DFT results

rhombohedral In₂Pt₃Se₂(0001) surface [R3̄m] / r²SCAN / surface energy γ 0.35 J/m^2
orthorhombic InCaCsS₃ [Pnma] / r2SCAN with the gap of HSE06, with independent particles / extinction coefficient k of the film at 193 nm 1.32 / n (film, λ = 193 nm) 2.35
hexagonal ZrYN₂ [P6₃/mmc] / r2SCAN+rVV10 / largest site-resolved magnetic moment 0.14 μB / magnetic polarization J 0.00 T / abs((N_↑ − N_↓)/(N_↑ + N_↓)) at EF 0.00 % / E(lowest non-FM order) − E(FM) -5 meV per magnetic atom
Y3Sb5O12 [I-43m], (100) surface / r²SCAN / surface energy γ 0.97 J/m^2